Calculated properties

| Crystal | Symmetry | Case | Theory | Remark | Result |
|---|---|---|---|---|---|
| monoclinic SnSiO4 | C2, No. 5 | ε_[001] = +1%, uniaxial | MS2 | doubtful | harmonic mean of the directional hole effective masses 7.031 m0 |
| TiMo2S4Se2 | - | sheet, on the lattice of TiSn2S4Se2 | DFT-PBE | doubtful | E_vac − E_CBM 5.73 eV |